r2SCAN run on Ca2Ni3B6 in Cmmm, orthorhombic finished: real part of the dielectric function at 633 nm = -4.0, imaginary part of the relative permittivity at 633 nm = 17
r2SCAN run on Mg2Au3Ga in P-3m1, trigonal finished: real part of the dielectric function at 633 nm = -27, imaginary part of the relative permittivity at 633 nm = 27
r2SCAN run on ScGa6Al2 in P21/c, monoclinic finished: real part of the dielectric function at 633 nm = -22, imaginary part of the relative permittivity at 633 nm = 33
r2SCAN run on TiIr2Pd in P4/mmm, tetragonal finished: real part of the dielectric function at 633 nm = 12, imaginary part of the relative permittivity at 633 nm = 48
r2SCAN run on Y2Sc3Si4 in P21/c, monoclinic finished: real part of the dielectric function at 633 nm = 3.8, imaginary part of the relative permittivity at 633 nm = 18
r2SCAN run on SmRu4B4 in I41/acd finished: real part of the dielectric function at 633 nm = 5.6, imaginary part of the relative permittivity at 633 nm = 29
r2SCAN run on MgHf3Zn4 in Pmmm, orthorhombic finished: real part of the dielectric function at 633 nm = 2.4, imaginary part of the relative permittivity at 633 nm = 24
r2SCAN run on Nb4Au in Fmmm, orthorhombic finished: real part of the dielectric function at 633 nm = -9.0, imaginary part of the relative permittivity at 633 nm = 22
r2SCAN run on LaPt4Sn2 in I4/mcm, tetragonal finished: real part of the dielectric function at 633 nm = 5.7, imaginary part of the relative permittivity at 633 nm = 23
r2SCAN run on SrZr5N7 in Cmcm finished: real part of the dielectric function at 633 nm = 5.9, imaginary part of the relative permittivity at 633 nm = 0.98
r2SCAN run on La3ThPa2N6 in C2/m, monoclinic finished: real part of the dielectric function at 633 nm = -1.1, imaginary part of the relative permittivity at 633 nm = 6.6
r2SCAN run on HfTi2Ru in P4/mmm finished: real part of the dielectric function at 633 nm = 3.2, imaginary part of the relative permittivity at 633 nm = 26
r2SCAN run on FeNiIr4Ga2 in P4/mmm, tetragonal finished: real part of the dielectric function at 633 nm = 7.9, imaginary part of the relative permittivity at 633 nm = 28
r2SCAN run on Ca3Rh2Cu in P4/mmm finished: real part of the dielectric function at 633 nm = -11, imaginary part of the relative permittivity at 633 nm = 12
r2SCAN run on Sc5MgAu4 in P4/mmm, tetragonal finished: real part of the dielectric function at 633 nm = -3.6, imaginary part of the relative permittivity at 633 nm = 8.7
r2SCAN run on TiAu4In in Pmmm finished: real part of the dielectric function at 633 nm = -2.8, imaginary part of the relative permittivity at 633 nm = 22
r²SCAN+rVV10 run on Ba2AgGa in R3m, rhombohedral finished: real part of the dielectric function at 633 nm = -8.0, imaginary part of the relative permittivity at 633 nm = 9.9
r2SCAN run on Ti2Pd2Cu3 in C2/m, monoclinic finished: real part of the dielectric function at 633 nm = 7.2, imaginary part of the relative permittivity at 633 nm = 22
r²SCAN+rVV10 run on Pt2IrTe6 in P-31m, trigonal finished: real part of the dielectric function at 633 nm = 2.1, imaginary part of the relative permittivity at 633 nm = 22
r2SCAN run on Nb3V3B4 in Amm2, orthorhombic finished: real part of the dielectric function at 633 nm = 2.8, imaginary part of the relative permittivity at 633 nm = 25
r2SCAN run on Y3Ga2Si2 in C2/m, monoclinic finished: real part of the dielectric function at 633 nm = 7.9, imaginary part of the relative permittivity at 633 nm = 16
r2SCAN run on Y6Ge2SbS3 in C2/m, monoclinic finished: real part of the dielectric function at 633 nm = 5.8, imaginary part of the relative permittivity at 633 nm = 9.5
r2SCAN run on zinc monoarsenide in Cm, monoclinic finished: real part of the dielectric function at 633 nm = 21, imaginary part of the relative permittivity at 633 nm = 9.6
r2SCAN run on EuNi2P2 in I4/mmm, tetragonal finished: real part of the dielectric function at 633 nm = 0.65, imaginary part of the relative permittivity at 633 nm = 13